Computed values

1. KInBa2Br6 in R3: HSE06 hybrid DFT calculated E_g 4.53 eV
2. Sr2AlNbO6 in P4/mmm, -1% axial strain in the [001] direction: HSE12 calculated E_g 2.26 eV
3. Hf8Pd4As3P in Cm: DFT (PBEsol) calculated E_g 0.00 eV
4. AgHF2 in P6_3/mmc, (0001) plane strained biaxially by +1.6%: HISS calculated E_g 4.66 eV
5. CaZn2O3 in Immm, at a pressure of 5 GPa: B3LYP calculated E_g 3.48 eV
6. CSe2 in Cmce, at a pressure of 3 GPa: DFT (PBEsol) calculated E_g 1.48 eV
7. W2SSe2Te in P3m1: GW (G0W0 from r²SCAN) calculated E_g 1.16 eV
8. InGa3P4 in P3m1: HSEsol calculated E_g 1.66 eV
9. stannite Cu2ZnGeSe4, at a pressure of 2 GPa: r2SCAN meta-GGA calculated E_g 0.18 eV [measured: Cu2ZnGeSe4 (tetragonal) at ambient pressure: band gap 1.63 eV]
10. orthorhombic perovskite YScO3: evGW0@r²SCAN calculated E_g 7.13 eV [measured: YScO3 (amorphous): band gap 6.0 eV (film)]
11. C16H30Si2 in P-1: rVV10 calculated E_g 3.62 eV
12. Rh2RuAl4 in R3m, +2% biaxial strain in the (0001) plane: HISS calculated E_g 0.00 eV